r2SCAN gives the (100) tetragonal Cu$_5$Ag$_2$ surface (I4/mmm, No. 139) (5.5 Å thin film) a work function φ of 4.43 eV.